Simulation summary

Within rev-vdW-DF2, the reaction Mo(NH3)Br* → Mo(NH3)* + Br* on Mo/N-terminated β-Mo2N(001) (remark: this method missed its lab check) is found to have an activation energy from the adsorbed reactant of 0.15 eV.

An In atom (neighbours O at 2.04, 2.07, 2.14, 2.16 and 2.23 Å; nearest metal Ga at 2.98 Å) in amorphous InGaZnO4 of low density (4.75 g/cm³) (defect-free, quenched sample 8) was studied in HSE06 ΔSCF on r2SCAN geometries (remark: not checked against measurements; a learned potential made the glass), where its In 3d binding energy relative to the average for indium in the defect-free film equals -0.15 eV.

Within r2SCAN, the Σ29 (520)[001] symmetric tilt grain boundary in CsCl-type RuAl (remark: not checked against measurements; a lower structure may exist) is found to have an excess energy of the grain boundary per unit area of 1.417 J m-2 and an areal excess volume of 0.29 angstrom.

The band of the N-H stretch of weakly hydrogen-bonded NH bonded to three Ga (6 modes per cell) on GaN(10-10) surface with each top-layer Ga capped by one OH and each top-layer N by one H (1.0 nm² cell) was studied in rev-vdW-DF2 (remark: not checked against measurements), where its surface-normal component of the infrared intensity per cell equals 75 km/mol.

Within CCSD(T)//PBE0-D3(BJ), the gas-phase reaction GeBr4 + H2O → GeBr3(OH) + HBr (remark: not checked against measurements) is found to have a ΔH(298 K) of reaction of 35.2 kJ mol⁻¹.

P in fcc Cu (at the Σ3 (112)[1-10] STGB) (substituting for Cu, 3.19 solute atoms per nm²) was studied in r2SCAN + Landauer transport (remark: this method missed its lab check on pure metals' clean boundaries; may not be converged), where its solute-induced increase in specific grain boundary resistance equals 0.26 fΩ m², its specific resistance equals 0.365 fΩ m², its ⟨R⟩, average electron reflection probability equals 29.2 % and its Landauer conductance per unit area equals 0.7988 ×10¹⁵ S/m².

3C-SiC:Bi (F-43m, [Bi] = 1.5×10²¹ cm⁻³, 3.12% of Si sites) (periodic array of neutral dopants, at the undoped r2SCAN lattice, no spin-orbit coupling) was studied in r2SCAN (remark: the same calculation in HSE06 missed its lab check), where its calculated doping-induced change in the separation of the host-like conduction and valence band edges equals 0.022 eV.

Within r2SCAN+rVV10, MnP-type nickel monosilicide is found to have a percentage deviation of the relaxed volume from the rev-vdW-DF2 result of -2.7 %.

the reaction SiH3CH3* → CH3* + SiH3* on Si-terminated MnP-type RhSi(011) (axes b < a < c) was studied in optB88-vdW//rev-vdW-DF2 (remark: the same calculation in rev-vdW-DF2 missed its lab check), where its activation energy from the adsorbed reactant equals 1.85 eV and its transition-state energy referenced to the vapor-phase reactant equals 1.38 eV.

Within ωB97M-V//ωB97X-D3(BJ), gaseous ZrH3 (name: zirconium trihydride) (remark: a ground state's spin is unsure) is found to have a Zr 4d AO contribution to the excess-electron MO (optimized anion) of 98 % and an RMS orbital radius of the additional electron in the relaxed negative ion of 1.5 angstrom.

The reaction O-H* + AlMe2(OiPr) → O-AlMe2* + iPrOH (AlMe2(OiPr) = isopropoxodimethylaluminium) at a full inhibitor layer of bis(dimethylamino)dimethylsilane (bound by SiMe2(NMe2)2 + H* → SiC4H12N* + C2H7N; 2.1 per nm²) on a-SiO2 with a surface OH coverage of 4.1 per nm² (1.45 nm² cell) was studied in rev-vdW-DF2//r2SCAN+rVV10 (remark: not checked against measurements; one patch of a glass that a learned potential made; the slab has a lower form; the top may be a constrained point on the way into the layer), where its ΔE_TS (vs. separated reactants) equals -0.57 eV.

Within LDA, polar orthorhombic (Pca21) ZrO2 with Se on 6.25% of the anion sites (stress-free, Zr32O60Se4 cell) (remark: not checked against measurements) is found to have a ⟨ε_∞⟩ of 6.20.